{"formula": "amorphous InGaZnO4 generated with a cooling rate of 3 K/ps", "case": "O atom (neighbours Ga at 1.90 Å (which has 4 O), In at 2.20 Å (7 O), In at 2.21 Å (6 O), In at 2.57 Å (6 O); 3.27 Å from the defect) at an O vacancy (charge 0; the missing O was bonded to 2 Ga and 1 Zn; nearest metals Ga at 1.4 Å, Zn at 1.4 Å, Ga at 2.1 Å, Zn at 3.5 Å and Zn at 3.6 Å)", "xc": "r2SCAN with half a core hole", "remark": "such values missed their lab check; a learned potential made the glass", "shift of the onset of the O K-edge absorption (relative to the same atom without the defect) [eV]": -0.14, "shift of the centroid of the O K-edge absorption (relative to the same atom without the defect) [eV]": 0.02}